amorphous Si3N4 with 4.3 NH2 and 4.3 NH per nm², reaction [C5H7O2]* + MoCl5 → Cl* + [C5H7O2]MoCl4 at a full inhibitor layer of acetylacetone (enol) (bound by Hacac + NH2* → C5H7O2* + NH3; 3.4 per nm²), 1.16 nm² cell, gas at 10 Pa / transition-state theory on rev-vdW-DF2//r²SCAN+rVV10 (remark: not checked against measurements; a higher saddle may lie on the way; from a constrained structure, not a true saddle; its edge-sharing tetrahedra may be unusually reactive; one patch of a glass that a learned potential made; the slab has a lower form; with estimated vibrations) / log10 of the net rate per site in s⁻¹, ignoring competing reactions (250 °C): -27.9 / log10 of the net rate per site in s⁻¹, ignoring competing reactions (400 °C): -22.2 / log10 of the net rate per site in s⁻¹, ignoring competing reactions (550 °C): -18.5
clean Ru(0001) surface, reaction [C6H5N]H* + Ru(EtCp)(dmpd) → [C6H5N]Ru(EtCp)* + Hdmpd (Ru(EtCp)(dmpd) = (2,4-dimethylpentadienyl)(ethylcyclopentadienyl)ruthenium) at a full inhibitor layer of aniline (bound by aniline → C6H6N* + ½ H2; 1.9 per nm²), 1.57 nm² surface unit cell, gas-phase pressure of 10 Pa / transition-state theory on optB88-vdW//r²SCAN+rVV10 (remark: not checked against measurements; with estimated vibrations) / log10 of the net rate per site in s⁻¹, ignoring competing reactions (150 °C): -10.1 / log10 of the net rate per site in s⁻¹, ignoring competing reactions (250 °C): -8.4 / log10 of the net rate per site in s⁻¹, ignoring competing reactions (350 °C): -7.2
amorphous HfO2 surface with an OH density of 6.7 nm⁻², reaction C4H7O2* + H* → nPrCOOH at a full inhibitor layer of butanoic acid (bound by nPrCOOH + OH* → C4H7O2* + H2O; 5.0 per nm²), 1.19 nm² periodic slab model / transition-state theory on ωB97M-V//r²SCAN+rVV10 (remark: r2SCAN+rVV10 missed its lab check on layers' densities and losses; one patch of a glass that a learned potential made; the loss may only thin the layer) / log10 of the net rate per site in s⁻¹, ignoring competing reactions (150 °C): -13.1 / log10 of the net rate per site in s⁻¹, ignoring competing reactions (250 °C): -6.9 / log10 of the net rate per site in s⁻¹, ignoring competing reactions (350 °C): -2.7 / log10 of the net rate per site in s⁻¹, ignoring competing reactions (450 °C): 0.3
amorphous SiO2 surface with an OH density of 4.1 nm⁻², reaction [C5H9O2]* + Ru(EtCp)2 → EtCp* + [C5H9O2]Ru(EtCp) (Ru(EtCp)2 = bis(ethylcyclopentadienyl)ruthenium) at a full inhibitor layer of pivalic acid (bound by tBuCOOH + OH* → C5H9O2* + H2O; 2.8 per nm²), 1.45 nm² surface unit cell, gas-phase pressure of 10 Pa / transition-state theory on HSE06-D3(BJ)//r²SCAN+rVV10 (remark: not checked against measurements; from a constrained structure, not a true saddle; one patch of a glass that a learned potential made; the final products' energy is unknown; the slab has a lower form; with estimated vibrations) / log10 of the net rate per site in s⁻¹, ignoring competing reactions (150 °C): -56.4 / log10 of the net rate per site in s⁻¹, ignoring competing reactions (250 °C): -46.3 / log10 of the net rate per site in s⁻¹, ignoring competing reactions (350 °C): -39.3
clean Cu(111) surface, reaction Ru(EtCp)2 → Ru(EtCp)* + EtCp* (Ru(EtCp)2 = bis(ethylcyclopentadienyl)ruthenium) at a full inhibitor layer of iodoethane (bound by EtI → C2H5* + I*; 2.7 per nm²), less one molecule per cell,, 1.48 nm² surface unit cell, gas-phase pressure of 10 Pa / transition-state theory on optB88-vdW//r²SCAN+rVV10 (remark: not checked against measurements; an unconfirmed saddle; the inhibitors move aside, over an unknown barrier; with estimated vibrations) / log10 of the net rate per site in s⁻¹, ignoring competing reactions (150 °C): -13.6 / log10 of the net rate per site in s⁻¹, ignoring competing reactions (250 °C): -11.9 / log10 of the net rate per site in s⁻¹, ignoring competing reactions (350 °C): -12.0
amorphous Al2O3 surface with an OH density of 7.2 nm⁻², reaction C10H23OSi* + H* → C10H24OSi at a full inhibitor layer of (dimethylamino)dimethyl(octyl)silane (bound by SiMe2(nOct)(NMe2) + H* → SiC10H23* + C2H7N; 2.7 per nm²), 1.11 nm² periodic slab model / transition-state theory on rev-vdW-DF2//r²SCAN+rVV10 (remark: r2SCAN+rVV10 missed its lab check on layers' densities and losses; crowded by its periodic images; one patch of a glass that a learned potential made; the loss may only thin the layer; the slab has a lower form) / log10 of the net rate per site in s⁻¹, ignoring competing reactions (150 °C): 2.3 / log10 of the net rate per site in s⁻¹, ignoring competing reactions (250 °C): 5.9 / log10 of the net rate per site in s⁻¹, ignoring competing reactions (350 °C): 8.3 / log10 of the net rate per site in s⁻¹, ignoring competing reactions (450 °C): 10.0
TiN(111) fully covered by NH groups sitting where the next N atoms would be, reaction N-H* + MoCl5 → N-MoCl4* + HCl, 0.93 nm² surface unit cell, gas-phase pressure of 10 Pa / transition-state theory on optB88-vdW//r²SCAN+rVV10 (remark: r2SCAN+rVV10 missed its lab check on sticking probabilities; a lower path may exist; crowded by its periodic images; the adsorbed molecule is an ion) / log10 of the net rate per site in s⁻¹, ignoring competing reactions (150 °C): -5.5 / log10 of the net rate per site in s⁻¹, ignoring competing reactions (250 °C): -2.2 / log10 of the net rate per site in s⁻¹, ignoring competing reactions (350 °C): 0.1 / log10 of the net rate per site in s⁻¹, ignoring competing reactions (450 °C): 1.7